crystal & symmetry & case & experimental value & method & result \\
\hline
Li2Ba2SrCaSi2N6 & C2/c & - & - & DFT-r2SCAN & density 4.47 g cm⁻³; energy relative to competing phases 29 meV/atom; atomisation energy per atom 4.61 eV per atom \\
Y2MnIr2 & Immm & - & - & DFT-r2SCAN & density 10.10 g cm⁻³; energy relative to competing phases -46 meV/atom; atomisation energy per atom 5.93 eV per atom; total DOS at the Fermi energy 0.64 per eV per atom \\
Ag7NiAl7HfTe16 & P2 & - & - & HSEsol & density 5.69 g cm⁻³ \\
BePtBr6 & Cm & - & - & DFT-r2SCAN & density 4.57 g cm⁻³; energy relative to competing phases 78 meV/atom; atomisation energy per atom 2.75 eV per atom \\
hexagonal Gd2O3 & - & - & Gd2O3 (phase not stated): density 7.41 g/cm³ (theoretical (fully dense)) & r2SCAN+rVV10 & density 8.58 g cm⁻³; energy relative to competing phases 14 meV/atom; atomisation energy per atom 7.17 eV per atom \\
Mg21Ta10N30 & P-1 & - & - & DFT-r2SCAN & density 7.06 g cm⁻³; energy relative to competing phases 29 meV/atom; atomisation energy per atom 5.52 eV per atom \\
Ta8CoSiSb4H2 & I422 & - & - & DFT-r2SCAN & density 12.03 g cm⁻³; energy relative to competing phases 350 meV/atom; atomisation energy per atom 5.45 eV per atom; total DOS at the Fermi energy 0.68 per eV per atom \\
Ba2La8Al2BiO3Te & Cmmm & - & - & r2SCAN+rVV10 & density 6.34 g cm⁻³; energy relative to competing phases 53 meV/atom; atomisation energy per atom 5.11 eV per atom; total DOS at the Fermi energy 0.73 per eV per atom \\
Sr2NiO4 & Pbam & - & - & DFT-r2SCAN & density 5.33 g cm⁻³; energy relative to competing phases 221 meV/atom; atomisation energy per atom 4.82 eV per atom \\
Au2Sc3Ta2N4 & P-3m1 & non-spin-polarized & - & r2SCAN+rVV10 & density 11.12 g cm⁻³; atomisation energy per atom 6.57 eV per atom; total DOS at the Fermi energy 0.367 per eV per atom \\
Cu2HfSi2S6 & C2 & - & - & DFT-r2SCAN & density 4.26 g cm⁻³; energy relative to competing phases 76 meV/atom; atomisation energy per atom 4.58 eV per atom \\
Ti7Tl2B12 & P-6m2 & - & - & DFT-r2SCAN & density 6.67 g cm⁻³; energy relative to competing phases 47 meV/atom; atomisation energy per atom 6.22 eV per atom; total DOS at the Fermi energy 0.28 per eV per atom \\
Mg5Bi2Te2 & P4_2/nmc & - & - & r2SCAN+rVV10 & density 4.59 g cm⁻³; energy relative to competing phases 13 meV/atom; atomisation energy per atom 2.75 eV per atom \\
Nb2Cu & Fmmm & - & - & DFT-r2SCAN & density 8.67 g cm⁻³; energy relative to competing phases 42 meV/atom; atomisation energy per atom 5.53 eV per atom; total DOS at the Fermi energy 0.79 per eV per atom \\
Ca6Cu22Cd & Fm-3m & - & - & DFT-r2SCAN & density 6.35 g cm⁻³; energy relative to competing phases 39 meV/atom; atomisation energy per atom 3.52 eV per atom; total DOS at the Fermi energy 0.34 per eV per atom \\
SrLaBiZnO6 & P2_1 & - & - & DFT-r2SCAN & density 7.29 g cm⁻³; energy relative to competing phases 17 meV/atom; atomisation energy per atom 4.93 eV per atom \\
Tc3FeAl8 & P4/mmm & - & - & DFT-r2SCAN & density 5.59 g cm⁻³; energy relative to competing phases 84 meV/atom; atomisation energy per atom 4.74 eV per atom; total DOS at the Fermi energy 0.52 per eV per atom \\
Al35SbB12N48 & P1 & - & - & DFT-r2SCAN & density 3.33 g cm⁻³; energy relative to competing phases 262 meV/atom; atomisation energy per atom 5.78 eV per atom \\
Cs2NaBiBr6 & Fm-3m & - & - & r2SCAN+rVV10 & density 4.46 g cm⁻³; energy relative to competing phases 8 meV/atom; atomisation energy per atom 2.97 eV per atom \\
K2W2O7 & P2_12_12 & - & - & DFT-r2SCAN & density 5.78 g cm⁻³; atomisation energy per atom 5.80 eV per atom \\
LiGdHg16Be2Se20 & P-4 & - & - & HSEsol & density 7.69 g cm⁻³; energy relative to competing phases 48 meV/atom \\
W2ReC3 & P-62m & - & - & DFT-r2SCAN & density 15.93 g cm⁻³; energy relative to competing phases 47 meV/atom; atomisation energy per atom 7.81 eV per atom; total DOS at the Fermi energy 0.24 per eV per atom \\
Co3Ga4 & Amm2 & non-spin-polarized & - & DFT-r2SCAN & density 8.61 g cm⁻³; atomisation energy per atom 3.78 eV per atom; total DOS at the Fermi energy 0.395 per eV per atom \\
AcCu7In6O14 & R-3 & - & - & r2SCANh & density 6.56 g cm⁻³; energy relative to competing phases 52 meV/atom \\